Bi2TeO6 [Cmce, no. 64], at 6 GPa by HSE06 -> calculated VBM–CBM gap 2.94 eV